At the DFT-r2SCAN level, the Hᵢ defect in β-Ga₂O₃ (C2/m, no. 12) (charge +1, Cs symmetry, atom: the defect's H, with 1 O as neighbours) shows an on-site IFC along the stiffest principal axis (rest of the lattice fixed) of 14.0 eV/Å², an on-site IFC (intermediate axis, other atoms fixed) of 6.99 eV/Å², an on-site force constant along the softest direction (all other atoms fixed) of 6.71 eV/Å² and a decrease in harmonic zero-point energy on replacing hydrogen with deuterium of 83 meV.
At the PBEsol ΔSCF on r2SCAN geometries level, As on N's site next to O on N's site in wurtzite GaN (P63mc) (charge +1, atom: As with 4 Ga at 2.25 to 2.27 Å, part of the defect) (remark: such values missed their lab check) shows an As 3d core-level binding energy shift relative to substitutional As on the Ga site in charge state +2 of -4.25 eV.
At the DFT-r2SCAN level, an O atom (of a hydroxyl; neighbours Zn at 2.03 Å (which has 4 O), Zn at 2.05 Å (4 O), In at 2.15 Å (5 O); H at 0.969 Å; 0.97 Å from the defect) at an O vacancy holding two H (charge +2; as one H on metal and a hydroxyl; the missing O was bonded to 2 Ga and 1 Zn; nearest metals Ga at 1.8 Å, Zn at 2.0 Å, Ga at 2.7 Å, Zn at 3.1 Å and Zn at 3.6 Å) in low-density amorphous structure of InGaZnO₄ at 5.24 grams per cubic centimetre (remark: such values missed their lab check; a learned potential made the glass) shows a nuclear quadrupole coupling constant C_Q of ¹⁷O of -6.27 MHz and an asymmetry parameter of the nuclear quadrupole interaction of 0.48.
At the transition-state theory on HSE06-D3(BJ)//r2SCAN+rVV10 level, the reaction N-H* + HfCl4 → N-HfCl3* + HCl at a full inhibitor layer of benzenethiol (bound by PhSH + NH2* → C6H5S* + NH3; 3.4 per nm²), less one molecule per cell, on amorphous Si3N4 with 4.3 NH2 and 4.3 NH per nm² (1.16 nm² cell, gas at 10 Pa) (remark: not checked against measurements; its edge-sharing tetrahedra may be unusually reactive; one patch of a glass that a learned potential made; the slab has a lower form; with estimated vibrations) shows a log10 of the net turnover frequency in s⁻¹ at 150 °C, neglecting competing reactions of -4.8, a log10 of the net turnover frequency in s⁻¹ at 250 °C, neglecting competing reactions of -1.6 and a log10 of the net turnover frequency in s⁻¹ at 350 °C, neglecting competing reactions of -1.2.
At the r2SCAN on HSE06 geometries level, the O_C–V_C pair in β-SiC (3C polytype, charge +1, spin 1/2, about Cs symmetry, nucleus: Si with 2 C at 2.02 Å and 3 Si at 2.35 to 2.63 Å, 2.63 Å from the atom with the most spin) (remark: the isotropic part lacks core polarization) shows a ²⁹Si a_iso of 86.7 MHz and a ²⁹Si anisotropic hyperfine parameter b (with A∥ = a + 2b) of -9.03 MHz.
According to r2SCAN+rVV10//PBE0-D3(BJ), the gas-phase reaction SiBrI3 → SiBrI + I2 (remark: not checked against measurements) has a ΔH_rxn at 298 K of 288.0 kJ/mol.
At the HSE06 on r2SCAN+rVV10 geometries level, a freestanding (100)-oriented antipolar Pbca ZrO₂ thin film with a thickness of 6 cation layers (indices based on a 10.1 × 5.3 × 5.1 Å unit cell, 2×1 in-plane supercell, no adsorbates) (remark: not checked against measurements; the k-mesh can miss a band edge) shows a bulk-referenced electron affinity (average of the two surfaces) of 3.51 eV.
According to DFT-r2SCAN, interstitial Cl in Cu3Al (Pmmn) (with the a axis shorter than b) (remark: a host atom left its site as it relaxed) has a relaxation volume V_rel calculated with a supercell of 192 lattice sites of 30.2 Å³, a shortest defect–Cu distance of 2.12 Å and a QTAIM charge of the Cl defect atom of -0.83 e.
According to r2SCAN+rVV10 on rev-vdW-DF2 geometries, an ordered monolayer of the carboxylic acid C9H18O2 (R-COOH → RCOO* + ½ H2, R = octyl) on bare Ag(111) substrate (molecules packed at 5.56 per nm², 2 to a cell) (remark: this kind of calculation missed its lab check; such changes were mostly too negative) has a work function shift relative to the uncoated surface of -0.21 eV.
According to DFT (LDA), wurtzite Al0.75Sc0.25N with Mg on 4.17% of the cation sites and O on 4.17% of the anion sites (stress-free, one quasi-random Al34Sc12Mg2N46O2 cell, single domain) (remark: not checked against measurements) has a piezoelectric stress coefficient e33 of 2.59 C m⁻², a piezoelectric stress coefficient e31 of -0.82 C m⁻², a piezoelectric stress coefficient e15 of -0.31 C m⁻² and an e31,f of -2.44 C m⁻².
According to ωB97M(2)//PBE0-D3(BJ), the gas-phase reaction SnCl2(OH)2 → SnCl(OH)2 + Cl has a BDE_298 of 361.0 kJ/mol.
At the ωB97M(2)//PBE0-D3(BJ) level, the gas-phase reaction Zr(NMe2)4(NCMe) → Zr(NMe2)4 + MeCN (NCMe: acetonitrile) (remark: not checked against measurements) shows a BDE_298 of 28.8 kJ/mol.